DFT results

HSE06 hybrid DFT predicts that Au2Cu3InSn6 in P-3m1 has an electronic density of states near the Fermi level (within about 0.4 eV) of 0.349 states/eV per atom. DFT (PBEsol) predicts that Zr2MoB6 in P6/mmm has an electronic density of states near the Fermi level (within about 0.4 eV) of 0.355 states/eV per atom.